| Compound | Space group | Functional | Remark | Result |
|---|---|---|---|---|
| monoclinic copper zirconium selenide (Cu2ZrSe3) | C2/m | DFT (r2SCAN) | doubtful: two programs disagree under PBEsol | me* 0.82 m_e |
| tetragonal titanium tantalum antimonide (Ti2TaSb) | P4/mmm | PET-OMAD-S (machine-learned potential) | without LO-TO splitting | ω_max(Γ) 232 cm^-1 |